1. B2SeS in Cm, No. 8: HSE06+D3 calculated bandgap energy 2.88 eV